Calculated properties

Q: What does vdW-DF2 give for Rb3RhO4 (rubidium rhodium oxide) [No. 139] (fixed Cs3RhO4 cell)?
A: The density of states within about 0.2 eV of the Fermi level is 0.552 states/eV per atom, the spin polarisation near the Fermi level is 98.74 % and the largest spin moment on one atom is 0.919 μB.

Task: estimate the HSE result for La2PdPtGe2N2 [P-4m2].
Answer: density of states within about 0.2 eV of the Fermi level 0.296 states/eV per atom

Task: estimate the GGA-PBEsol result for KNdO2 (potassium neodymium oxide) [No. 166].
Answer: density of states within about 0.2 eV of the Fermi level 1.112 states/eV per atom, mean Fermi velocity 0.876 10⁵ m/s, spin polarisation near the Fermi level 100 % and largest spin moment on one atom 2.840 μB

Q: What does r²SCAN give for the Co-Ni-Cu-Al compound CoNiCu4Al4 [No. 8] (+1% [001] uniaxial strain, lateral dimensions fixed)?
A: The density of states within about 0.2 eV of the Fermi level is 0.512 states/eV per atom, the energy relative to the unstrained cell is 0.744 meV/atom and the uniaxial stress, positive in tension is 1.986 GPa.

Q: What does HISS give for the Mn-In-Al compound Mn5In2Al [No. 139]?
A: The density of states within about 0.2 eV of the Fermi level is 0.342 states/eV per atom, the spin polarisation near the Fermi level is -38.47 % and the largest spin moment on one atom is 3.858 μB.

Q: What does OFR2 give for the Tl-Cd-Bi compound Tl3CdBi [No. 11] (remark: doubtful)?
A: The density of states within about 0.2 eV of the Fermi level is 0.387 states/eV per atom.

Task: estimate the r²SCAN result for Ta2Cr [I4/mmm] (+0.5% uniaxial strain along [110]).
Answer: density of states within about 0.2 eV of the Fermi level 1.114 states/eV per atom, mean Fermi velocity 3.821 10⁵ m/s, energy relative to the unstrained cell 0.111 meV/atom and uniaxial stress, positive in tension 0.395 GPa

Task: estimate the r²SCAN result for WMn2Ge (tungsten manganese germanide) [No. 123] ((001) in-plane biaxial strain of +0.75%).
Answer: density of states within about 0.2 eV of the Fermi level 0.309 states/eV per atom, mean Fermi velocity 4.154 10⁵ m/s, energy relative to the unstrained cell 2.059 meV/atom and mean in-plane stress, positive in tension 3.598 GPa